{"formula": "LaMn2SiN", "sg": "Cmcm", "xc": "DFT (PBEsol)", "remark": "not the ground state", "B0 [GPa]": 158}
{"formula": "CoSiTi", "sg": "No. 12", "xc": "DFT-LDA", "computed E_gap [eV]": 0.00}
{"formula": "Ba2NiGe", "sg": "R3m", "case": "neutral Ge vacancy, 28-atom cell, from the pure elements", "xc": "hybrid DFT (HSE06)", "remark": "doubtful: it includes the strain energy of another functional's geometry", "formation energy [eV]": 1.98}
{"formula": "Br3INa", "sg": "No. 2", "xc": "hybrid DFT (HSE06)", "computed minimum direct band gap [eV]": 2.624}
{"formula": "(11-20) BiInTe2 surface", "sg": "No. 160", "case": "film thickness 11.0 Å", "xc": "DFT-LDA", "ionization potential [eV]": 4.56}
{"formula": "IrRuY4", "sg": "No. 15", "xc": "DFT (r2SCAN)", "mean density of states in a window of roughly ±0.4 eV centred on EF [states/eV per atom]": 0.760}
{"formula": "HfMoNi6", "sg": "P-6m2", "case": "Mn substituting for Ni (site 1 of 2), 1 in 18", "xc": "vdW-DF-cx", "remark": "doubtful: it includes the strain energy of another functional's geometry", "substitution energy [eV]": 0.54}
{"formula": "Ca4Rh2Zn3", "sg": "C2/m", "case": "(001) surface, 13.1 Å film", "xc": "PET-OMat-S (machine-learned potential)", "surface energy γ [J m⁻²]": 0.31}